Simulation summary

- HgFeF3 [C2/m]: r2SCAN+U atomic volume 20.7 Å3/atom
- URhSi [Pnma, orthorhombic], no spin: r²SCAN enthalpy of formation -0.73 eV atom⁻¹